First-principles data

1. BaSrHf2O6 (P4/mmm), +2% uniaxial strain along [001]: SevenNet-l3i5 (machine-learned potential) volume 14.7 Å3/atom
2. L12 NbCo3 (Pm-3m): r2SCAN meta-GGA volume 11.7 Å3/atom